DFT results

reaction Al(C2H5)2(Cp)* → Al(C2H5)(Cp)* + C2H5* on Al/Ir-terminated IrAl(110) by harmonic transition-state theory on optB88-vdW//rev-vdW-DF2 (remark: the same calculation in rev-vdW-DF2 missed its lab check on barriers) -> log10 of the forward rate constant in s⁻¹ at 200 °C 8.2, log10 of the forward rate constant in s⁻¹ at 300 °C 9.2, log10 of the forward rate constant in s⁻¹ at 400 °C 9.8, common logarithm of the rate constant of the back reaction in s⁻¹ per site, at 300 °C and unit coverages 5.2, log₁₀ of the surface reaction probability per collision from the gas phase at 300 °C 0.0
one Ir atom on suspended single-layer 1H-MoSe2 with one O substituting for Se on the upper side by HSE06+rVV10 on r²SCAN+rVV10 geometries (remark: the same calculation in r2SCAN+rVV10 missed its lab check) -> binding energy at the most stable site, relative to the free atom (positive = bound) 3.44 eV, energy of the transition state for crossing the sheet, with the free atom as zero -2.03 eV, energy change from an adatom on the pristine sheet to the most stable site -0.63 eV, transition-state energy of through-layer migration, adatom on the pristine layer as reference 0.78 eV
adsorbate-free Ir(111), surface Ir atom (bonded to 9 Ir, and to Cr of the adsorbate; level with the adsorbate-free surface's top heavy atom; one of 2 alike) beside reacted Cr(CO)6 (split into C4CrO4 (on Ir) and 2 × CO (on Ir)), at a coverage of 0.98/nm² by r²SCAN ΔSCF on r²SCAN+rVV10 geometries (remark: its lab check passed, but had no case like this; other products may be lower) -> binding energy of the Ir 4f7/2 photoemission line (zero at the Fermi level, calibrated using one measured line) 60.38 eV, Ir 4f7/2 core-level shift with respect to the substrate line -0.43 eV, Ir 4f7/2 initial-state shift vs. the substrate line -0.44 eV, final-state term of ΔEB(Ir 4f7/2) relative to the substrate peak 0.01 eV
TiN(111) with θ(O) = 1 at the next N sites and θ(H) = 1/3 on top of the O, (ethylcyclopentadienyl)(pyrrolyl)ruthenium adsorbed, 0.93 nm² periodic slab, gas held at 10 Pa by transition-state theory on optB88-vdW//r²SCAN+rVV10 (remark: not checked against measurements) -> log₁₀ of the equilibrium fractional surface coverage of the undissociated molecule at 250 °C, reactions excluded -1.1
amorphous In-Zn oxide (In:Zn = 5:1), O atom (bonded to 3 In and 1 Zn at 1.92 to 2.50 Å), defect-free, quenched sample 2 by LAK on r²SCAN geometries (remark: such values missed their lab check; a learned potential made the glass) -> electric quadrupole coupling constant C_Q of the O-17 nucleus -1.45 MHz
the gas-phase dissociative ionization e⁻ + SOF4 → SF4 + O⁺ + 2 e⁻ by ωB97M-V//ωB97X-D3(BJ) (remark: not checked against measurements) -> thermodynamic threshold energy at 0 K 17.38 eV
clean tungsten (110) surface, reaction AcOH → OAc* + H* (by O-H scission; AcOH = acetic acid), 1.13 nm² periodic slab, gas held at 10 Pa by transition-state theory on r²SCAN+rVV10 (remark: this method missed its lab check on sticking probabilities; the adsorbed molecule has a nearly broken bond; with estimated vibrations) -> log10(r_net / s⁻¹) per site at 150 °C, competing reactions neglected 4.3, log10(r_net / s⁻¹) per site at 250 °C, competing reactions neglected 4.5, log10(r_net / s⁻¹) per site at 350 °C, competing reactions neglected 4.4, log10(r_net / s⁻¹) per site at 450 °C, competing reactions neglected 4.4
LaCl3 (10-10), reaction La* + Cl* + HI(g) → LaI* + HCl(g) at a top La atom (originally bonded to 8 Cl), lateral cell area of 1.96 nm² by RPBE//r²SCAN+rVV10 (remark: not checked against measurements) -> reaction energy of the ligand's uptake 0.04 eV
interstitial O in amorphous In-Ga-Zn oxide (In:Ga:Zn = 2:1:1), at a site where it rests at charge 0 as a peroxide ion, with O bonded to In at 2.25 Å, In at 2.30 Å, In at 2.63 Å, and O bonded to In at 2.18 Å, In at 2.29 Å, In at 2.30 Å, Fermi level at the conduction band minimum, against ½O2 by HSE06 (remark: a learned potential made the glass; not checked against measurements, and a related check on crystals missed; a single hole may be bound too weakly; one site in one model; includes a lasting rearrangement of the glass) -> formation energy of the defect in the -1 charge state 0.61 eV
breaking of the Si-N bond of the SiN_x model cluster Si(NH2)2F-NHSiH3 by the HF/H3O⁺ pair in water, associative route in 1 M pre-associated etchant with 3 extra explicit solvent waters by PBE0-D3(BJ)/SMD//B3LYP-D4 (remark: this method missed its lab check; probably overstates the barrier, as another protonated group would leave first; ωB97M-V's Si-N barriers are far below those from measured etch rates) -> Gibbs energy of activation at 25 °C taken as the largest increase from the reactants or any preceding minimum 30.0 kJ/mol, lg(k/s⁻¹) per bond from Eyring theory at 25 °C and c(preassociated etchant) = 1 mol/L 7.5
gas-phase dissociative ionization e⁻ + SiCl(NHMe) → Si(NHMe) + Cl⁺ + 2 e⁻ by B2GP-PLYP-D3(BJ)//ωB97X-D3(BJ) (remark: not checked against measurements) -> thermodynamic threshold energy at 0 K 17.34 eV
monoclinic (P21/c) Hf0.5Zr0.5O2 with Sb on 6.25% of the cation sites and compensating vacancies on 1.56% of the O sites, stress-free, one quasi-random Hf15Zr15Sb2O63 cell by HSE06 on r²SCAN+rVV10 geometries (remark: not checked against measurements) -> highest occupied level relative to that of the polar Pca2_1 phase, aligned at the anions 0.05 eV, E_CBM − E_CBM(polar Pca21 phase), aligned at the anions -0.19 eV
gaseous InMe2(O2CH), name: (formato)dimethylindium by ωB97M-V//ωB97X-D3(BJ) -> In(5p) character of the attached electron's orbital in the anion's rearranged structure 43 %, In(5s) character of the attached electron's orbital in the anion's rearranged structure 25 %, C(2p) character of the attached electron's orbital in the anion's rearranged structure 14 %, H(1s) character of the attached electron's orbital in the anion's rearranged structure 4 %, excess-electron orbital weight outside the occupied shells of the isolated atoms (rearranged anion) 8 %, root-mean-square radius of the orbital occupied by the excess electron in the rearranged anion 2.1 angstrom
O vacancy near the interface of the (001) face of monoclinic HfO2 on amorphous SiO2, m-HfO2, 2.5 Å from interface 1, 4×Hf coordination by HSE06 (remark: one site in one model; this method missed its lab check) -> 177Hf isotropic hyperfine interaction at the main spin-bearing atom, charge state +1 241.3 MHz
Si0.5Ge0.5(100)-(2×1), with one H on each dimer atom, reaction Si-H* + ZnEt2 → Si-ZnEt* + C2H6 (ligand exchange on a hydrogen-ended surface), 1.22 nm² cell by ωB97M-V//r²SCAN+rVV10 with a CCSD(T) cluster correction (remark: not checked against measurements; one random arrangement of the alloy) -> adsorption energy of the reactant before it reacts (negative values mean binding) -0.60 eV, energy change on going from the separated reactants to the separated products -1.05 eV, reaction energy ΔE, separated reactants → adsorbed products (before desorption) -1.36 eV, desorption energy E_des (gaseous product) 0.31 eV
amorphous SiO2 on amorphous InGaZnO4, Si atom (bonded to 4 O at 1.60 to 1.67 Å; 4.3 Å from the defect's centre; 1.1 Å into the amorphous SiO2 from the interface) at an O vacancy with added N (charge +3; spin moment 2 μB; 0.2 Å into the amorphous InGaZnO4 from the interface) in a stack by PBEsol ΔSCF on HSE06 geometries (remark: atoms' shifts narrowly missed their lab check; one small model of the interface; includes a wider rearrangement of the stack; atoms move off their sites; the frozen core made Si's shifts 12% too large in test molecules) -> initial-state component of the Si 2p CLS vs. the same atom in the defect-free cell 1.25 eV, final-state term of ΔEB(Si 2p) relative to the same atom in the defect-free model 0.09 eV
amorphous Al2O3 with 7.2 F per nm², O atom (bonded to H and C; donating an H bond to F) of intact adsorbed acetic acid, coverage 0.90 per nm² by r²SCAN ΔSCF on r²SCAN+rVV10 geometries (remark: not checked against measurements; one small patch, and a learned potential made the glass; the surface is metastable, as it has a lower form) -> O 1s binding energy shift relative to O bonded to H and C in gas-phase AcOH 1.02 eV, initial-state part of the O 1s shift (relative to O bonded to H and C in gaseous AcOH) 2.10 eV, final-state (screening) part of the O 1s shift (relative to O bonded to H and C in gaseous AcOH) -1.08 eV
N2/OH:4H-SiC(0001), with each top-layer Si bonded to a single OH, molecular adsorption, coverage 1.02 nm⁻² by r²SCAN+rVV10 (remark: an idealized termination) -> energy cost of deforming the surface to its adsorbed geometry 0.00 eV, adsorbate strain energy (distortion/interaction analysis) 0.00 eV, interaction energy of the deformed adsorbate and surface -0.11 eV, dispersion component of the adsorption energy from the nonlocal correlation functional -0.08 eV, change in vibrational zero-point energy (ZPE) due to adsorption 0.01 eV, maximum harmonic frequency of the adsorbate 2428 1/cm
cassiterite (tin dioxide), Si_Sn, charge q = 0, n_def = 1×10²⁰ cm⁻³ by r²SCAN + T-matrix and Boltzmann transport (remark: this method missed its lab check) -> κ_lat perpendicular to c at room temperature 33.8 W m⁻¹ K⁻¹, lattice thermal conductivity along the c axis at room temperature 47.3 W m⁻¹ K⁻¹
α-quartz silica, B_Si–Li_i pair, charge 0, C1 but nearly C2 symmetry, local vibrational mode: the highest of 4, mostly of atoms other than the defect's B, in a phonon gap by RPBE at r²SCAN's lattice (remark: its lab check passed, but had no case like this) -> harmonic frequency ω 993 1/cm
amorphous Si3N4 with surface densities of 4.3 NH2 and 4.3 NH per nm², bis(ethylcyclopentadienyl)ruthenium adsorbed on a full inhibitor layer of butanal (bound by butanal → C4H8O*; 0.9 per nm²), lateral cell area: 1.16 nm² by r²SCAN+rVV10 (remark: not checked against measurements; one patch of a glass that a learned potential made; the slab has a lower form) -> molecular adsorption energy, E(surface + molecule) − E(surface) − E(molecule) -1.07 eV
Σ9 (221)[1-10] symmetric tilt grain boundary in bcc Ta by r²SCAN + Landauer transport (remark: this method missed its lab check; may not be converged) -> areal resistance 1.05 fΩ m², 1 − T̄ (T̄ = mean electron transmission probability) 64.4 %, ballistic Landauer conductance per unit area 0.6109 ×10¹⁵ S/m²
CHOH adsorbed on the Cu(111) surface by r²SCAN+rVV10//rev-vdW-DF2 (remark: the same calculation in rev-vdW-DF2 missed its lab check) -> formation energy referenced to gas-phase CH4, H2O and H2 2.55 eV
cyclo[CH(SiCl)CHCHCHCH](ads) → C5H5(ads) + SiCl(ads) over Ni/Si-terminated NiSi (111) by rev-vdW-DF2 (remark: not checked against measurements) -> ΔrE for separately adsorbed species -0.80 eV
N occupying the oxygen site in amorphous 5:1:6 In-Ga-Zn oxide, first shell of the O site before the defect is introduced: Ga at 1.83 Å, Zn at 1.90 Å, In at 2.20 Å by HSE06 (remark: a learned potential made the glass; not checked against measurements, and a related check on crystals missed; one site in one model) -> O-vacancy filling reaction energy vs. ½N2 (q_empty = 0, q_filled = -1, EF at CBM, favorable below zero) 1.44 eV, O-vacancy filling reaction energy vs. ½N2 (q_empty = +2, q_filled = -1, EF at CBM, favorable below zero) 2.57 eV
gas-phase formation of Nb(C2H5)Br4 and Al(C2H5)2Br from NbBr5 and Al(C2H5)3 via ligand exchange by ωB97X-D3(BJ) -> TS entropy at 298 K and 1 bar relative to separated reactants (singlet pathway, step 2 of 2) -210.3 J/(mol K), ZPE contribution to ΔH‡ referenced to infinitely separated reactants (singlet channel, step 2 of 2) 8.1 kJ/mol
layered hexagonal (held flat) AlN with In on 16.7% of the cation sites, with the dopants filling adjacent basal planes in turn, stress-free, Al40In8N48 cell by PBEsol (remark: not checked against measurements) -> relative energy with respect to the wurtzite phase 288.7 meV per formula unit
the gas-phase protolysis WCl5 + (CH3)2NNH2 → W(CH3N(CH3)NH)Cl4 + HCl by transition-state theory with Eckart tunneling on ωB97M-V//ωB97X-D3(BJ) (remark: this method missed its lab check on rates; overstated, as the saddle lies below the reactants; strong spin-orbit coupling is left out) -> log₁₀ of the second-order rate constant (cm³ molecule⁻¹ s⁻¹) in the infinite-pressure limit at 100 °C -11.1, log₁₀ of the second-order rate constant (cm³ molecule⁻¹ s⁻¹) in the infinite-pressure limit at 200 °C -12.0, log₁₀ of the second-order rate constant (cm³ molecule⁻¹ s⁻¹) in the infinite-pressure limit at 300 °C -12.6, log₁₀ of the second-order rate constant (cm³ molecule⁻¹ s⁻¹) in the infinite-pressure limit at 400 °C -12.9
Sc2Ru12P7 (P-6, #174) by r2SCAN -> unit cell dimension a 9.291 angstrom, cell parameter along the c axis 3.888 angstrom
TaO2 (tantalum dioxide) (I41/a, #88) by r²SCAN+rVV10//rev-vdW-DF2 (remark: not checked against measurements) -> formation free energy at 200 °C including harmonic vibrational contributions, with solid Ta and O2 gas at 1 bar as reference states -2.580 eV/atom, formation free energy at 300 °C including harmonic vibrational contributions, with solid Ta and O2 gas at 1 bar as reference states -2.518 eV/atom, formation free energy at 400 °C including harmonic vibrational contributions, with solid Ta and O2 gas at 1 bar as reference states -2.458 eV/atom
amorphous In-Ga-Zn oxide (In:Ga:Zn = 1:1:4), O atom (neighbours Ga at 1.90 Å (which has 5 O), In at 2.10 Å (6 O), Zn at 2.11 Å (4 O), Zn at 2.20 Å (4 O); 2.79 Å from the defect) at an O vacancy (charge 0; the missing O was bonded to 1 Ga and 3 Zn; nearest metals Zn at 1.5 Å, Ga at 1.6 Å, Zn at 2.2 Å, Zn at 2.6 Å and Zn at 2.8 Å) by HSE06 on r²SCAN geometries (remark: such values missed their lab check; a learned potential made the glass; includes a lasting rearrangement of the glass) -> electric quadrupole coupling constant C_Q of the O-17 nucleus 3.53 MHz, EFG asymmetry parameter η 0.78
Mo (molybdenum) (Im-3m, #229), freestanding 1.78 nm thick membrane with (110) surface orientation, made, 8 atomic planes, ordered array of 7.1 H adatoms per nm² on the upper surface by PBEsol on rescaled r²SCAN geometries -> Fermi-level DOS normalized per conductor atom 0.755 states/(eV atom)